Computed values

Compound  Theory  Remark  Activation energy from the adsorbed reactant [eV]
the reaction cyclo[C(C(CH3)2)CHCHC(CH3)CHCH]* → cyclo[C(C(CH2)(CH3))CHCHC(CH3)CHCH]* + H* on Ru(0001)  r2SCAN+rVV10//rev-vdW-DF2  the same calculation in rev-vdW-DF2 missed its lab check  0.68
bond scission of adsorbed MoOF2 that gives MoF2* and O* on molybdenum (111)  r2SCAN+rVV10//rev-vdW-DF2  the same calculation in rev-vdW-DF2 missed its lab check  0.92